First-principles data

Formula & Symmetry & Functional & Remark & Result \\
\hline
NbNa3Se4 & I-43m, #217 & DFT-PBEsol & - & isotropic Young's modulus in the Voigt–Reuss–Hill (VRH) scheme 9.54 GPa; polycrystalline Poisson's ratio ν (Hill average) 0.430 \\
HgP2 & I4122, #98 & DFT-PBEsol & - & isotropic Young's modulus in the Voigt–Reuss–Hill (VRH) scheme 30.46 GPa; polycrystalline Poisson's ratio ν (Hill average) 0.404 \\
HgNaCsF6 & P312, #149 & DFT-PBEsol & doubtful: the cell is unstable against strain in DFT & isotropic Young's modulus in the Voigt–Reuss–Hill (VRH) scheme 16.31 GPa; polycrystalline Poisson's ratio ν (Hill average) 0.361; longitudinal acoustic velocity (polycrystalline average) 2.572 km s⁻¹; polycrystalline shear wave velocity 1.198 km s⁻¹; Debye temperature from elastic constants 146.1 K \\